Simulation summary

Task: estimate the r2SCAN ΔSCF on r2SCAN+rVV10 geometries result for a surface Hf atom (bonded to 6 O, and to N of the adsorbate; 1.1 Å below the adsorbate-free surface's top heavy atom) beside intact adsorbed N2H4 on hydroxylated m-HfO2(001) at a bridging OH coverage of 7.6 nm⁻² (at a coverage of 0.95/nm²) (remark: its lab check passed, but had no case like this; its calibration, in a metal, may not carry over; less sure for a transition metal in a compound).
Answer: core-level Hf 4f7/2 binding energy (from the vacuum level of the adsorbate-free surface, calibrated to one measured line) 21.38 eV